With r2SCAN meta-GGA, we obtain for Y7GdSi8O28 [#1] a shear modulus of 66 GPa and a Young's modulus of 167 GPa.

Calculations on W2Ba3O9 [#167] with r2SCAN+rVV10 yield a magnetic moment of 0.0 μB/atom.